According to r2SCAN, β1-NiZn has a small-sphere absorption in water over the 400–700 nm range of 26 μm²/μm³ and a small-sphere absorption in water over the 700–1350 nm range of 5.2 μm²/μm³. At the r²SCAN+rVV10 level, Y5SbTe4 in I4/mmm shows a small-sphere absorption in water over the 400–700 nm range of 16 μm²/μm³ and a small-sphere absorption in water over the 700–1350 nm range of 17 μm²/μm³.